Pb2Sn2S2TeSe [Pm, #6] was studied in r2SCAN+rVV10, where its minimum first-shell distance around Pb equals 2.859 angstrom and its longest Pb–neighbour distance in the first coordination sphere equals 3.635 angstrom.
Sr2SnPbSi [Pm] was studied in r²SCAN, where its minimum first-shell distance around Pb equals 2.698 angstrom and its longest Pb–neighbour distance in the first coordination sphere equals 2.698 angstrom.
PbCl2 [P21/m] was studied in HSE06, where its minimum first-shell distance around Pb equals 2.877 angstrom and its longest Pb–neighbour distance in the first coordination sphere equals 3.109 angstrom.
HfPbO3 [R3m, #160] (at 15 GPa) was studied in HSE06 (remark: doubtful: two programs disagree under PBEsol), where its minimum first-shell distance around Pb equals 2.443 angstrom and its longest Pb–neighbour distance in the first coordination sphere equals 2.443 angstrom.
Pb2AgBr5 [C2/c, #15] was studied in r²SCAN, where its minimum first-shell distance around Pb equals 2.948 angstrom and its longest Pb–neighbour distance in the first coordination sphere equals 3.570 angstrom.
SnPbZnMgS4 [P2/m, #10] was studied in r²SCAN, where its minimum first-shell distance around Pb equals 2.941 angstrom and its longest Pb–neighbour distance in the first coordination sphere equals 2.948 angstrom.
Pb3CdSe4 [C2/m] was studied in r²SCAN, where its minimum first-shell distance around Pb equals 2.996 angstrom and its longest Pb–neighbour distance in the first coordination sphere equals 3.189 angstrom.